At the harmonic transition-state theory on r2SCAN+rVV10//rev-vdW-DF2 level, the reaction Rh(chd)* + O* → Rh* + cyclo[CH(O)CHCH₂CH₂CHCH]* on Rh(100) (chd: 1,3-cyclohexadiene) (remark: the same calculation in rev-vdW-DF2 missed its lab check on barriers; the saddle is only one stage's, and another may be higher; a lower path, on which other bonds change too, may exist; the barrier may be too low, as DFT didn't follow the whole path; the barrier may be far too high, as the path may not begin at the reactant's lowest pose; DFT didn't follow the whole path) shows a log10 of the forward rate constant in site⁻¹ s⁻¹ at 200 °C and unit coverages of -7.6, a log10 of the forward rate constant in site⁻¹ s⁻¹ at 300 °C and unit coverages of -4.1, a log10 of the forward rate constant in site⁻¹ s⁻¹ at 400 °C and unit coverages of -1.7 and a log10 of the backward rate constant in site⁻¹ s⁻¹ at 300 °C and unit coverages of 2.6. According to r2SCAN on HSE06 geometries, Zr on Si's site next to interstitial Li in α-quartz SiO2 in P3221 (charge 0, spin 1/2, about C2 symmetry, nucleus: O with 1 Si at 1.58 Å, 1 Li at 1.82 Å and 1 Zr at 2.08 Å, 2.08 Å from the atom with the most spin, mean of 2 alike) (remark: in a test radical the isotropic part was over 25% off the all-electron value) has a Fermi contact hyperfine coupling a_iso of ¹⁷O of -15.1 MHz and a ¹⁷O dipolar hyperfine coupling T (A∥ = a_iso + 2T) of -4.55 MHz. At the DFT-LDA level, a (101) superlattice of rutile TiO2 and ZrO2 (3 and 1 cation planes in turn, stress-free, space group P21/c, the ideal rutile cell's axes, single domain at 0 K and fixed strain) (remark: the same calculation in r2SCAN+rVV10 missed its lab check; the rutile cell can't hold a distortion that may lower it; undoped rutile TiO2 comes out much too soft) shows a ⟨εs⟩ of 161, a static permittivity ε⊥ perpendicular to the layers of 120, a static dielectric constant along a of 121, a b-axis static dielectric constant of 203 and a static relative permittivity along the c axis of 159. According to DFT (r2SCAN), a Zn atom (bonded to 3 O; to 4 O without the defect; 1.98 Å from the defect) at an O vacancy holding one H (charge -1; as H on metal; the missing O was bonded to 1 In and 3 Zn; nearest metals In at 1.6 Å, Zn at 2.0 Å, Zn at 2.0 Å, Zn at 2.2 Å and Zn at 3.1 Å) in amorphous InGaZnO_x (In/Ga/Zn molar ratio 2/1/3) (remark: such values missed their lab check; a learned potential made the glass; it may ionize in a larger cell; metals trap two of the electrons, and in HSE06 such forms are almost never as stable as charge +1) has a ⁶⁷Zn quadrupole coupling constant (C_Q) of -11.8 MHz and an electric-field-gradient (EFG) asymmetry η of 0.76. According to r2SCAN+rVV10//rev-vdW-DF2, the reaction Si3H8* → SiH3SiH2* + SiH3* on Ni/Si-terminated NiSi(111) precovered with 1.9 Me-amd per nm² (1.54 nm² cell, Me-amd: N,N'-dimethylacetamidinate) (remark: the same calculation in rev-vdW-DF2 missed its lab check on clean surfaces' barriers; the layer rearranges into a higher form than its reference, and a lower one may exist; an adsorbed state may be short-lived; it may split as it lands; the search may have missed a lower arrangement of the layer; the barrier may be far too high, as the top wasn't joined to the reactant; no saddle, as the path falls straight to the products) has a barrier along the proposed path, relative to the adsorbed reactant of 0.51 eV. According to LAK ΔSCF on r2SCAN geometries, an In atom (with a share of the trapped electrons; neighbours O at 2.05, 2.06 and 2.19 Å; nearest metal In at 2.82 Å; 2.88 Å from the defect) at an O vacancy holding one H (charge -1; as H on metal; the missing O was bonded to 3 In; nearest metals In at 1.7 Å, In at 2.0 Å, In at 2.3 Å, In at 2.9 Å and Zn at 3.4 Å) in amorphous In-Zn oxide (In:Zn = 5:1) (remark: not checked against measurements; a learned potential made the glass; the structure isn't a minimum in HSE06; it may ionize in a larger cell; metals trap two of the electrons, and in HSE06 such forms are almost never as stable as charge +1; without the cell's charged background, about 0.2 eV higher per unit of positive charge) has an In 3d chemical shift in binding energy, referenced to the average of all In sites in the defect-free film of -0.45 eV. At the r2SCAN ΔSCF level, a S dopant on a N site next to a P dopant on a N site in wurtzite GaN in P6₃mc (charge +1, atom: P with 4 Ga at 2.18 to 2.21 Å, part of the defect) (remark: such values missed their lab check, which had only other elements) shows a P 2p core-level binding energy shift relative to substitutional P on the Ga site in charge state +2 of -5.70 eV, an initial-state contribution to the P 2p core-level shift relative to substitutional P on the Ga site in charge state +2 of -5.24 eV and a P 2p XPS shift due to final-state effects (referenced to phosphorus substituting for gallium in the +2 charge state) of -0.46 eV. According to HSE06 band edges on the r2SCAN+rVV10 line-up, the short-circuited IrO₂(100)/Pca2_1-Hf₀.₅Zr₀.₅O₂(001)/IrO₂(100) heterostructure with each electrode terminated by its O plane (10 cation planes thick, ordered alloy, rutile IrO2 strained to fit the film, abrupt single-domain model, polarization counted from cubic fluorite) (remark: this method missed its lab check; the film became distorted at an interface) has an electron Schottky barrier height with polarization pointing away from the interface of 4.10 eV, an EC − EF at the interface that the polarisation points towards of 2.04 eV, a hole barrier height for polarization directed away from the interface of 1.64 eV and a hole barrier height for polarization directed toward the interface of 3.70 eV. At the PBE0-D3(BJ)/SMD//B3LYP-D4 level, Ta-N scission by HF at an oxidized Ta nitride surface (aqueous, cluster model TaO(OH)₂-NHTaO(OH)₂) (pathway with the entering group first bound to the metal, at 1 M etchant with 3 more explicit waters) (remark: this method missed its lab check; includes the metal's uptake of water; the metal may hold too few waters; forms with a further bridge, which can be much lower, were left out) shows a free energy of the pre-reaction complex with respect to the isolated reactants at 25 °C of -84.9 kJ mol⁻¹, a Gibbs free energy difference ΔG at 25 °C of transition state 1 (Ta-F formation accompanied by H transfer) with respect to the sum of the isolated reactants of -71.6 kJ mol⁻¹, a Gibbs free energy of the intermediate (bond intact, new non-water ligand on the metal) relative to the separated reactants at 25 °C of -126.7 kJ mol⁻¹ and a ΔG_TS2 (Ta-N breaking + H transfer, T = 25 °C, relative to the free reactants) of -80.6 kJ mol⁻¹. According to LAK with a full core hole on r2SCAN geometries, an O atom (neighbours Zn at 1.89 Å (which has 4 O), Zn at 1.92 Å (4 O), In at 2.03 Å (6 O)) in low-density amorphous structure of InGaZnO₄ at 4.75 grams per cubic centimetre (non-defective cell, melt-quench realization 7, spectrum broadened by 1 eV, photon energies calibrated using the experimental ZnO peak) (remark: not checked against measurements; a learned potential made the glass) has an O K-edge σ_abs at peak 1 of 2 of 0.86 Mb and a cross section at the 2nd of 2 maxima in the O K-edge NEXAFS of 0.38 Mb. According to r2SCAN-D4/SMD//B3LYP-D4, aqueous Si-N scission with H₂PO₄⁻ as the etching species (Si(CH₂SiH₃)(OH)₂-NHSiH₃ cluster for SiCN) (associative attack at 1 molar etchant, with 3 more water molecules included explicitly) (remark: this method missed its lab check; in ωB97M-V/SMD it lies below a neighboring minimum, so is no barrier from that side) has a G(TS2) − G(separated reactants) for the Si–N bond-breaking step at 25 °C of 4.7 kJ mol⁻¹. According to DFT (r2SCAN), a missing O atom next to an Y dopant on a Zr site in HfZrO₄ in Pc (on the O sublattice with 1 Hf and 2 Zr neighbours, average bond length 2.11 Å, total magnetization 0 μB for q = +1 and 1 μB for q = 0) (remark: the host also self-traps holes; such barriers missed their lab check, and real ones can be far lower) has a classical thermal barrier for hole capture from the 1D configuration-coordinate model, starting charge state 0 of 1.08 eV and an activation barrier for capture of a hole at charge 0, Marcus model of 0.87 eV. According to r2SCAN ΔSCF on r2SCAN+rVV10 geometries, an I atom (bonded to Si, and to Zr of the surface; accepting 2 H bonds from O) of intact adsorbed SiH2I2 on hydroxylated (1̄11) surface of monoclinic ZrO₂ with 4.5 bridging OH groups per nm² (adsorbed at a surface density of 0.75 × 10¹⁴ per cm²) (remark: its lab check passed, but had no case like this; at best metastable, as a reacted form is lower; a bond of the surface opens) has a BE(I 3d5/2) relative to E_vac of the surface prior to adsorption (single-line experimental calibration) of 623.59 eV. According to LAK on r2SCAN geometries, a Ga atom (bonded to 5 O; 3.80 Å from the defect) at interstitial H (charge -1; as H on metal; nearest metals Ga at 1.7 Å, Ga at 1.8 Å, Ga at 2.8 Å, Ga at 3.0 Å and Ga at 3.6 Å) in amorphous gallium zinc oxide with an atomic Ga:Zn ratio of 5:1 (remark: such values missed their lab check; a learned potential made the glass; usually not the lowest form at this charge; includes a lasting rearrangement of the glass) has a ⁷¹Ga quadrupolar coupling constant C_Q of 17.9 MHz. At the PBEsol (partly with r2SCAN force constants) + T-matrix and Boltzmann transport level, a S dopant on a N site in beta-Si₃N₄ (N site at Wyckoff 2c (3-fold axis), q = -1, without phonon–carrier scattering, defect density 1e20 cm⁻³) (remark: the same calculation in r2SCAN missed its lab check on dopants that give free carriers; the defect's scattering is probably a little low; this method makes the pure crystal's conductivity far too high) shows a mode-averaged phonon-defect scattering rate at 2 THz with only the interatomic force constants (IFCs) perturbed of 0.77 ns⁻¹, a mode-averaged phonon-defect scattering rate at 3 THz with only the interatomic force constants (IFCs) perturbed of 8.3 ns⁻¹, a mode-averaged phonon-defect scattering rate at 4 THz with only the interatomic force constants (IFCs) perturbed of 10 ns⁻¹, a mode-averaged phonon-defect scattering rate at 6 THz with only the interatomic force constants (IFCs) perturbed of 140 ns⁻¹, a mode-averaged phonon-defect scattering rate at 8 THz with only the interatomic force constants (IFCs) perturbed of 140 ns⁻¹ and a mode-averaged phonon-defect scattering rate at 12 THz with only the interatomic force constants (IFCs) perturbed of 130 ns⁻¹. At the LAK on r2SCAN geometries level, α-Ga₂O₃ (R-3c) with Hf at 3.12% of the Ga positions and a dopant density of 1.3 × 10²¹ /cm³ (periodic charge-neutral doping, pristine r2SCAN lattice constants, SOC not included) (remark: not checked against measurements) shows a VBM energy of the doped crystal relative to the pristine VBM, after alignment at the host cores of -0.063 eV, a spectral weight retained by the valence band edge of 96 %, a percentage contribution of hafnium to the valence band maximum (VBM) of 0.1 %, an EC(doped) − EC(undoped) with the host cores aligned of 0.048 eV, a spectral weight retained by the conduction band edge of 98 % and a Hf character of the CBM of 0.6 %.